{"formula": "Sr-site-substituted SrTiO3 in the perovskite structure (1 Ba per 8 f.u.)", "case": "no external stress", "xc": "r2SCAN+rVV10", "remark": "not checked against measurements", "total energy relative to the perovskite end members (0.875 SrTiO3 + 0.125 BaTiO3) [meV per formula unit]": 11.6}